Relaxed structures from a DFT study of the reaction AlHMe2 → AlMe2* + H* (dissociative adsorption) on bare Al(111)

They can include metastable forms and reference structures, such as a clean host or a free molecule. Learned potentials proposed many of the starting structures, and made any amorphous part.

A slab (Al65C2H7), relaxed in r2SCAN+rVV10 with the first 32 atoms held:
74
Lattice="11.281 0 0 -5.6405 9.7696 0 0 0 25" pbc="T T F"
Al 0 1.628 6
Al 2.82 1.628 6
Al 5.641 1.628 6
Al 8.461 1.628 6
Al -1.41 4.071 6
Al 1.41 4.071 6
Al 4.23 4.071 6
Al 7.051 4.071 6
Al -2.82 6.513 6
Al 0 6.513 6
Al 2.82 6.513 6
Al 5.641 6.513 6
Al -4.23 8.956 6
Al -1.41 8.956 6
Al 1.41 8.956 6
Al 4.23 8.956 6
Al 1.41 0.814 8.303
Al 4.23 0.814 8.303
Al 7.051 0.814 8.303
Al 9.871 0.814 8.303
Al 0 3.257 8.303
Al 2.82 3.257 8.303
Al 5.64 3.257 8.303
Al 8.461 3.257 8.303
Al -1.41 5.699 8.303
Al 1.41 5.699 8.303
Al 4.23 5.699 8.303
Al 7.051 5.699 8.303
Al -2.82 8.141 8.303
Al 0 8.141 8.303
Al 2.82 8.141 8.303
Al 5.641 8.141 8.303
Al 2.813 0.02 10.601
Al 5.643 0 10.578
Al 11.275 0 10.606
Al 1.422 2.425 10.601
Al 4.216 2.434 10.585
Al 7.048 2.443 10.586
Al 9.866 2.444 10.573
Al -0.008 4.881 10.575
Al 2.822 4.886 10.578
Al 5.641 4.884 10.585
Al 8.456 4.883 10.585
Al -1.417 7.323 10.576
Al 1.409 7.326 10.583
Al 4.227 7.329 10.585
Al 7.049 7.324 10.573
Al 2.819 9.767 10.585
Al -0.021 1.616 12.893
Al 5.659 1.626 12.883
Al 8.458 1.623 12.899
Al -1.417 4.07 12.884
Al 1.408 4.076 12.857
Al 4.237 4.089 12.881
Al 7.052 4.075 12.9
Al -2.822 6.505 12.885
Al -0.004 6.505 12.893
Al 2.815 6.513 12.903
Al 5.634 6.515 12.898
Al -4.253 8.942 12.89
Al -1.405 8.946 12.86
Al 1.406 8.949 12.903
Al 4.211 8.945 12.912
Al 2.856 1.645 13.074
H 2.815 1.617 14.836
Al 1.354 0.832 15.313
H 0.254 3.144 15.866
H -2.976 8.394 15.851
H -4.688 8.226 16.241
C -3.845 8.924 16.246
H -0.834 1.816 16.265
C 0.214 2.129 16.264
H 0.546 2.162 17.309
H -3.638 9.175 17.293

A slab (Al65C2H7), relaxed in r2SCAN+rVV10 with the first 32 atoms held:
74
Lattice="11.281 0 0 -5.6405 9.7696 0 0 0 25" pbc="T T F"
Al 0 1.628 6
Al 2.82 1.628 6
Al 5.641 1.628 6
Al 8.461 1.628 6
Al -1.41 4.071 6
Al 1.41 4.071 6
Al 4.23 4.071 6
Al 7.051 4.071 6
Al -2.82 6.513 6
Al 0 6.513 6
Al 2.82 6.513 6
Al 5.641 6.513 6
Al -4.23 8.956 6
Al -1.41 8.956 6
Al 1.41 8.956 6
Al 4.23 8.956 6
Al 1.41 0.814 8.303
Al 4.23 0.814 8.303
Al 7.051 0.814 8.303
Al 9.871 0.814 8.303
Al 0 3.257 8.303
Al 2.82 3.257 8.303
Al 5.64 3.257 8.303
Al 8.461 3.257 8.303
Al -1.41 5.699 8.303
Al 1.41 5.699 8.303
Al 4.23 5.699 8.303
Al 7.051 5.699 8.303
Al -2.82 8.141 8.303
Al 0 8.141 8.303
Al 2.82 8.141 8.303
Al 5.641 8.141 8.303
Al 5.64 0.003 10.581
Al 8.466 0.003 10.582
Al 4.231 2.441 10.569
Al 7.051 2.446 10.58
Al 9.871 2.44 10.572
Al 1.41 2.464 10.609
Al -2.825 4.896 10.58
Al 0.015 4.881 10.583
Al 2.806 4.882 10.586
Al 5.644 4.895 10.582
Al -4.231 7.33 10.592
Al -1.416 7.328 10.585
Al 1.412 7.334 10.581
Al 4.236 7.327 10.588
Al -5.633 9.766 10.591
Al -2.828 9.767 10.582
Al -0.003 1.613 12.895
Al 2.818 1.62 12.883
Al 5.648 1.626 12.886
Al 8.454 1.625 12.889
Al -1.421 4.072 12.853
Al 4.237 4.066 12.866
Al 7.049 4.068 12.895
Al -2.821 6.51 12.904
Al -0.007 6.528 12.882
Al 2.825 6.525 12.886
Al 5.639 6.507 12.906
Al -4.23 8.928 12.906
Al -1.414 8.958 12.896
Al 1.41 8.962 12.897
Al 4.232 8.955 12.905
Al 1.409 4.087 13.076
H 1.404 4.041 14.833
Al 1.308 2.383 15.326
H 3.705 1.301 15.723
H -1.205 2.747 15.929
H 10.558 1.084 16.26
C 2.973 1.899 16.268
C -0.387 2.124 16.296
H 3.483 2.812 16.593
H 2.696 1.335 17.166
H -0.217 2.375 17.35

A slab (Al65C2H7), relaxed in r2SCAN+rVV10 with the first 32 atoms held:
74
Lattice="11.281 0 0 -5.6405 9.7696 0 0 0 25" pbc="T T F"
Al 0 1.628 6
Al 2.82 1.628 6
Al 5.64 1.628 6
Al 8.461 1.628 6
Al -1.41 4.071 6
Al 1.41 4.071 6
Al 4.23 4.071 6
Al 7.051 4.071 6
Al -2.82 6.513 6
Al 0 6.513 6
Al 2.82 6.513 6
Al 5.64 6.513 6
Al -4.23 8.956 6
Al -1.41 8.956 6
Al 1.41 8.956 6
Al 4.23 8.956 6
Al 1.41 0.814 8.303
Al 4.23 0.814 8.303
Al 7.051 0.814 8.303
Al 9.871 0.814 8.303
Al 0 3.257 8.303
Al 2.82 3.257 8.303
Al 5.64 3.257 8.303
Al 8.461 3.257 8.303
Al -1.41 5.699 8.303
Al 1.41 5.699 8.303
Al 4.23 5.699 8.303
Al 7.051 5.699 8.303
Al -2.82 8.141 8.303
Al 0 8.141 8.303
Al 2.82 8.141 8.303
Al 5.64 8.141 8.303
Al 2.829 0.02 10.603
Al 11.278 0 10.578
Al -1.409 2.443 10.586
Al 1.424 2.434 10.586
Al 4.218 2.425 10.601
Al 7.055 2.443 10.573
Al -2.816 4.882 10.585
Al 0 4.883 10.587
Al 2.818 4.886 10.58
Al 5.648 4.881 10.577
Al -4.224 7.322 10.574
Al -1.409 7.323 10.574
Al 1.413 7.327 10.585
Al 4.231 7.325 10.583
Al 0.004 9.767 10.607
Al 2.821 9.766 10.585
Al -0.02 1.625 12.883
Al 5.663 1.615 12.894
Al 8.462 1.622 12.898
Al -1.414 4.072 12.901
Al 1.403 4.087 12.884
Al 4.233 4.075 12.861
Al 7.058 4.072 12.886
Al -2.818 6.507 12.883
Al 0.005 6.513 12.9
Al 2.826 6.512 12.904
Al 5.645 6.508 12.893
Al -4.238 8.948 12.856
Al -1.388 8.942 12.897
Al 1.429 8.943 12.91
Al 4.232 8.949 12.903
Al 2.785 1.647 13.074
H 2.83 1.624 14.834
Al 4.24 0.75 15.311
H 5.48 2.993 15.865
H -2.859 8.418 15.862
H 6.501 1.603 16.228
C 5.472 1.971 16.247
H -1.169 8.133 16.276
C -1.959 8.888 16.265
H 5.159 2.008 17.298
H -2.161 9.165 17.306

A slab (Al65C2H7), relaxed in r2SCAN+rVV10 with the first 32 atoms held:
74
Lattice="11.281 0 0 -5.6405 9.7696 0 0 0 25" pbc="T T F"
Al 0 1.628 6
Al 2.82 1.628 6
Al 5.641 1.628 6
Al 8.461 1.628 6
Al -1.41 4.071 6
Al 1.41 4.071 6
Al 4.23 4.071 6
Al 7.051 4.071 6
Al -2.82 6.513 6
Al 0 6.513 6
Al 2.82 6.513 6
Al 5.641 6.513 6
Al -4.23 8.956 6
Al -1.41 8.956 6
Al 1.41 8.956 6
Al 4.23 8.956 6
Al 1.41 0.814 8.303
Al 4.23 0.814 8.303
Al 7.051 0.814 8.303
Al 9.871 0.814 8.303
Al 0 3.257 8.303
Al 2.82 3.257 8.303
Al 5.64 3.257 8.303
Al 8.461 3.257 8.303
Al -1.41 5.699 8.303
Al 1.41 5.699 8.303
Al 4.23 5.699 8.303
Al 7.051 5.699 8.303
Al -2.82 8.141 8.303
Al 0 8.141 8.303
Al 2.82 8.141 8.303
Al 5.641 8.141 8.303
Al 0.005 0.014 10.605
Al 2.82 0.003 10.587
Al 5.638 0.004 10.588
Al 8.464 0.007 10.585
Al -1.411 2.445 10.598
Al 1.419 2.437 10.647
Al 4.225 2.447 10.615
Al 7.047 2.446 10.593
Al -0.009 4.886 10.562
Al 2.823 4.875 10.6
Al 5.651 4.891 10.57
Al 8.458 4.885 10.582
Al -4.231 7.333 10.564
Al -1.404 7.33 10.579
Al 1.412 7.326 10.582
Al 4.229 7.329 10.582
Al 2.859 1.558 12.944
Al 5.646 1.634 12.908
Al 8.445 1.633 12.914
Al -1.429 4.089 12.9
Al 1.361 4.118 12.873
Al 4.29 4.116 12.89
Al 7.061 4.084 12.905
Al -2.814 6.508 12.881
Al -0.004 6.522 12.897
Al 2.825 6.523 12.886
Al 5.649 6.522 12.889
Al -4.231 8.918 12.866
Al -1.397 8.93 12.904
Al 1.413 8.959 12.906
Al 4.236 8.962 12.909
Al -0.03 1.651 12.954
H 2.834 3.343 13.745
Al 1.377 0.977 15.23
H -3.998 8.14 15.706
H 1.538 3.501 15.958
C -4.444 9.019 16.175
H 5.777 8.794 16.335
C 1.552 2.522 16.439
H 2.485 2.437 17.006
H 0.731 2.493 17.164
H -3.981 9.14 17.162

A slab (Al65C2H7), relaxed in r2SCAN+rVV10 with the first 32 atoms held:
74
Lattice="11.281 0 0 -5.6405 9.7696 0 0 0 25" pbc="T T F"
Al 0 1.628 6
Al 2.82 1.628 6
Al 5.641 1.628 6
Al 8.461 1.628 6
Al -1.41 4.071 6
Al 1.41 4.071 6
Al 4.23 4.071 6
Al 7.051 4.071 6
Al -2.82 6.513 6
Al 0 6.513 6
Al 2.82 6.513 6
Al 5.641 6.513 6
Al -4.23 8.956 6
Al -1.41 8.956 6
Al 1.41 8.956 6
Al 4.23 8.956 6
Al 1.41 0.814 8.303
Al 4.23 0.814 8.303
Al 7.051 0.814 8.303
Al 9.871 0.814 8.303
Al 0 3.257 8.303
Al 2.82 3.257 8.303
Al 5.64 3.257 8.303
Al 8.461 3.257 8.303
Al -1.41 5.699 8.303
Al 1.41 5.699 8.303
Al 4.23 5.699 8.303
Al 7.051 5.699 8.303
Al -2.82 8.141 8.303
Al 0 8.141 8.303
Al 2.82 8.141 8.303
Al 5.641 8.141 8.303
Al 0.015 0.003 10.607
Al 2.813 -0.001 10.603
Al 5.637 0.009 10.58
Al 8.462 0.004 10.585
Al -1.401 2.446 10.578
Al 1.429 2.445 10.617
Al 7.051 2.448 10.589
Al 4.222 2.455 10.611
Al -2.818 4.883 10.583
Al -0.006 4.893 10.572
Al 2.822 4.881 10.602
Al 5.65 4.89 10.574
Al -4.231 7.327 10.59
Al -1.412 7.33 10.572
Al 1.411 7.331 10.581
Al 4.236 7.329 10.581
Al 2.84 1.588 12.937
Al 5.647 1.638 12.902
Al 8.465 1.629 12.895
Al 0.006 1.652 12.887
Al -1.418 4.077 12.895
Al 1.363 4.115 12.889
Al 4.279 4.104 12.891
Al 7.067 4.067 12.903
Al -2.814 6.493 12.897
Al -0.01 6.526 12.897
Al 2.819 6.522 12.886
Al 5.636 6.495 12.902
Al -4.252 8.887 12.942
Al -1.398 8.936 12.869
Al 1.408 8.963 12.901
Al 4.232 8.958 12.904
H 2.837 3.357 13.803
Al 1.706 0.508 15.249
H -0.755 1.349 15.773
H -1.662 9.127 15.902
C 0.243 1.426 16.211
H 0.468 2.494 16.31
C -2.511 9.581 16.417
H 3.513 0.62 17.048
H -2.938 8.826 17.088
H 0.194 1.01 17.224

A slab (Al65C2H7), relaxed in r2SCAN+rVV10 with the first 32 atoms held:
74
Lattice="11.281 0 0 -5.6405 9.7696 0 0 0 25" pbc="T T F"
Al 0 1.628 6
Al 2.82 1.628 6
Al 5.641 1.628 6
Al 8.461 1.628 6
Al -1.41 4.071 6
Al 1.41 4.071 6
Al 4.23 4.071 6
Al 7.051 4.071 6
Al -2.82 6.513 6
Al 0 6.513 6
Al 2.82 6.513 6
Al 5.641 6.513 6
Al -4.23 8.956 6
Al -1.41 8.956 6
Al 1.41 8.956 6
Al 4.23 8.956 6
Al 1.41 0.814 8.303
Al 4.23 0.814 8.303
Al 7.051 0.814 8.303
Al 9.871 0.814 8.303
Al 0 3.257 8.303
Al 2.82 3.257 8.303
Al 5.64 3.257 8.303
Al 8.461 3.257 8.303
Al -1.41 5.699 8.303
Al 1.41 5.699 8.303
Al 4.23 5.699 8.303
Al 7.051 5.699 8.303
Al -2.82 8.141 8.303
Al 0 8.141 8.303
Al 2.82 8.141 8.303
Al 5.641 8.141 8.303
Al 0.006 0.013 10.606
Al 2.821 0.001 10.589
Al 5.64 0.001 10.588
Al 8.465 0.006 10.585
Al -1.412 2.445 10.597
Al 1.417 2.436 10.646
Al 4.225 2.446 10.612
Al 7.046 2.446 10.592
Al -0.009 4.885 10.562
Al 2.822 4.873 10.601
Al 5.65 4.889 10.57
Al 8.458 4.885 10.583
Al -4.231 7.333 10.565
Al -1.404 7.33 10.581
Al 1.412 7.324 10.583
Al 4.229 7.327 10.581
Al 2.858 1.558 12.936
Al 5.644 1.629 12.904
Al 8.44 1.636 12.913
Al -1.43 4.088 12.901
Al 1.358 4.115 12.873
Al 4.29 4.114 12.891
Al 7.06 4.084 12.904
Al -2.813 6.508 12.888
Al -0.003 6.52 12.899
Al 2.825 6.52 12.886
Al 5.649 6.521 12.885
Al -4.224 8.919 12.871
Al -1.397 8.929 12.91
Al 1.414 8.957 12.908
Al 4.234 8.961 12.907
Al -0.035 1.651 12.956
H 2.834 3.326 13.742
Al 1.347 0.979 15.229
H -4.456 8.115 15.685
H 1.515 3.491 15.986
C -4.567 9.06 16.217
C 1.725 2.509 16.414
H 5.701 9.078 16.637
H 2.78 2.496 16.706
H -3.866 9.056 17.059
H 1.134 2.404 17.33

A slab (Al65C2H7), relaxed in r2SCAN+rVV10 with the first 32 atoms held:
74
Lattice="11.281 0 0 -5.6405 9.7696 0 0 0 25" pbc="T T F"
Al 0 1.628 6
Al 2.82 1.628 6
Al 5.64 1.628 6
Al 8.461 1.628 6
Al -1.41 4.071 6
Al 1.41 4.071 6
Al 4.23 4.071 6
Al 7.051 4.071 6
Al -2.82 6.513 6
Al 0 6.513 6
Al 2.82 6.513 6
Al 5.64 6.513 6
Al -4.23 8.956 6
Al -1.41 8.956 6
Al 1.41 8.956 6
Al 4.23 8.956 6
Al 1.41 0.814 8.303
Al 4.23 0.814 8.303
Al 7.051 0.814 8.303
Al 9.871 0.814 8.303
Al 0 3.257 8.303
Al 2.82 3.257 8.303
Al 5.64 3.257 8.303
Al 8.461 3.257 8.303
Al -1.41 5.699 8.303
Al 1.41 5.699 8.303
Al 4.23 5.699 8.303
Al 7.051 5.699 8.303
Al -2.82 8.141 8.303
Al 0 8.141 8.303
Al 2.82 8.141 8.303
Al 5.64 8.141 8.303
Al 2.818 0.002 10.597
Al 5.639 0.009 10.597
Al 8.459 0.003 10.578
Al 4.233 2.43 10.607
Al 7.055 2.441 10.588
Al 9.869 2.442 10.573
Al 1.405 2.47 10.615
Al -2.817 4.892 10.58
Al 0.023 4.872 10.606
Al 2.794 4.866 10.597
Al 5.645 4.884 10.572
Al -1.415 7.33 10.566
Al 1.411 7.328 10.569
Al 4.235 7.322 10.576
Al 7.049 7.326 10.579
Al -5.637 9.768 10.576
Al -0.022 1.618 12.867
Al 2.793 1.613 12.909
Al 5.696 1.637 12.936
Al 8.476 1.626 12.894
Al -1.423 4.077 12.87
Al 4.24 4.07 12.853
Al 7.06 4.086 12.891
Al -2.828 6.521 12.883
Al 0.002 6.526 12.857
Al 2.821 6.522 12.863
Al 5.643 6.51 12.885
Al -4.239 8.944 12.893
Al -1.411 8.943 12.878
Al 1.416 8.961 12.892
Al 4.229 8.954 12.885
Al 1.4 4.08 13.219
H 1.389 4.087 14.836
Al 4.275 1.103 15.213
H -1.011 8.248 15.656
H 3.929 3.616 15.885
C -1.252 9.164 16.198
C 4.165 2.677 16.386
H -2.205 8.999 16.712
H 5.123 2.8 16.904
H -0.488 9.296 16.973
H 3.401 2.507 17.152
